PET-MAD-S 1.6 (machine-learned potential) gives CsAuClF<sub>2</sub> (C2/m) a lowest q = 0 optical phonon frequency ν<sub>opt</sub> (minus sign if imaginary) of 29.71 1/cm.